Calculated properties

## tetragonal Nb1 O6 Ru1 Sr2 (space group I4/m), -4.5% (001) biaxial strain
DFT-PBE results
perpendicular strain ε⊥ along the (001) normal: 3.888 %

## tetragonal ordered NaTa₀.₅Nb₀.₅O₃ (space group P4/mmm), -4.5% (001) biaxial strain
DFT-PBEsol results
perpendicular strain ε⊥ along the (001) normal: 1.634 %

## MoGeSi (space group I4mm), +3% biaxial strain in the (001) plane
DFT-PBE results
perpendicular strain ε⊥ along the (001) normal: -1.096 %

## tetragonal barium ferroniobate (space group P4/mmm), +1.5% (001) biaxial strain
DFT-PBEsol results
perpendicular strain ε⊥ along the (001) normal: -1.452 %

## Hg-1223 (HgBa₂Ca₂Cu₃O₈), +0.5% (001) biaxial strain
DFT-PBE results
perpendicular strain ε⊥ along the (001) normal: -0.239 %

## tetragonal Cd2 Hg1 Te3 (space group I-4m2), -0.8% (001) biaxial strain
DFT-PBEsol results
perpendicular strain ε⊥ along the (001) normal: 1.103 %

## tetragonal C2 V1 Zr1 (space group P4/mmm), +1.5% (001) biaxial strain
DFT-PBEsol results
perpendicular strain ε⊥ along the (001) normal: -0.586 %

## monoclinic Cu5 Na3 O4 (space group Cm), -2.4% (001) biaxial strain
DFT-PBEsol results
remark: doubtful
perpendicular strain ε⊥ along the (001) normal: 2.948 %

## tetragonal Nb1 O6 Sr2 Ti1 (space group P4/mmm), +4.5% (001) biaxial strain
DFT-PBEsol results
perpendicular strain ε⊥ along the (001) normal: -2.045 %

## tetragonal niobium(IV) oxide (space group I4₁/a), +0.75% (001) biaxial strain
DFT-PBEsol results
perpendicular strain ε⊥ along the (001) normal: -0.644 %

## tetragonal Na2 O1 Sb2 Ti2 (space group I4/mmm), +1.2% (001) biaxial strain
DFT-PBE results
perpendicular strain ε⊥ along the (001) normal: -1.206 %

## tetragonal ordered CdTe₀.₅Se₀.₅ (space group P-4m2), -1.5% (001) biaxial strain
DFT-PBE results
perpendicular strain ε⊥ along the (001) normal: 1.990 %